Calculated properties

SrCu2F6 (C2/m) by DFT (PBEsol) => ΔHf -2.2 eV/atom
Y3Co2Sn3 (C2/m), -2.25% biaxial strain in the (001) plane by r2SCAN meta-GGA => D(E) averaged from about 0.2 eV below to about 0.2 eV above EF 0.614 states/eV per atom, elastic strain energy 13.07 meV atom⁻¹, average of the two in-plane principal stresses (tension taken as positive) -4.214 GPa
K3MgZn2P3O12 (C2), on the lattice of K3MgZn2As3O12 by DFT (PBEsol) => average nearest-neighbour interatomic distance 1.791 Å, average P-site bond length (4 nearest neighbors) 1.553 Å
Hf4Se5S3 (Pm) by rVV10 => isotropic shear modulus μ (Hill approximation) 18.95 GPa, Hill-averaged Young's modulus 48.30 GPa, ν_VRH 0.274
IrPtGe2Si2 (R-3m) by r²SCAN-L (remark: doubtful: it includes the strain energy of another functional's geometry) => ΔHf -0.2 eV/atom
Hf3ZrNi4Ga2Sb2 (C2), +1.2% uniaxial strain along [001] by SevenNet-0 (machine-learned potential) => average volume per atom 18 A^3/atom
Y2Cr2B3 (C2/m) by HSEsol => D(E) averaged from about 0.2 eV below to about 0.2 eV above EF 0.389 states/eV per atom
NbWS4 (Cm) by DFT-LDA (remark: doubtful: it includes the strain energy of another functional's geometry) => ΔHf -1.1 eV/atom